Calculated properties

MgGeAs2 [I-42d] by hybrid DFT (HSE06) => calculated energy gap 1.50 eV
IrPtNiSi3 [R3m] by r²SCAN+rVV10 => density of states within about 0.2 eV of the Fermi energy 0.476 states/eV per atom